DFT results

We ran r²SCAN on r²SCAN+rVV10 geometries on the adsorbed product of the step O-H* + Sb(NMe2)3 → O-Sb(NMe2)2* + HNMe2 on hydroxylated monoclinic HfO2(-111) surface (2.3 terminal OH/nm², 2.3 bridging OH/nm²) (coverage 0.76 per nm²) (remark: the product may have lower forms) and found that its shift of the vacuum level by the adsorbate (relative to the adsorbate-free surface) is -0.84 eV.